{"compound": "O vacancy with 2 added H atoms near the amorphous Al₂O₃/amorphous SiO₂ interface", "system": "5.2 Å into the a-Al₂O₃ from interface 1", "method": "DFT (r2SCAN)", "remark": "one site in one model; one charge is only metastable; the passivant doesn't stay bonded at the defect; includes a wider rearrangement of the stack; the same calculation in HSE06 missed its lab check", "transition level above valence band of amorphous Al2O3 (+2/+1) [eV]": 5.83}